{"formula": "HfVN₂", "sg": "P6̄, #174", "xc": "PET-OMat-S (machine-learned potential)", "formation enthalpy [eV atom⁻¹]": -1.24}